Calculated properties

| compound | symmetry | case | functional | result |
|---|---|---|---|---|
| NbTi2C3 | P-3m1 | (11-20) surface, 9.2 Å film | HSEsol | work function 3.9 eV |
| CaMo6Se8 | R-3 | Te substituting for Se (next to 1 Ca and 3 Mo), 1 in 16 | N12 | mean density of states in a window of roughly ±0.4 eV centred on EF 0.428 states/eV per atom |